Computed values

TaPd$_6$Al [P4/mmm], neutral Ta-on-Al antisite, 32-atom cell, from the pure elements by DFT-PBEsol => defect formation energy 1.7 eV